DFT results

Calculations on an ordered monolayer of C6H6O (R-OH → RO* + ½ H2, R = phenyl) on bare RuAl(110) (3.99 molecules per nm², 2 per cell) with rev-vdW-DF2 (remark: this kind of calculation missed its lab check; r2SCAN+rVV10's magnetism here may be an artefact; such tilts were far too large) yield a mean θ_tilt (tail axis to surface normal) of 48 deg.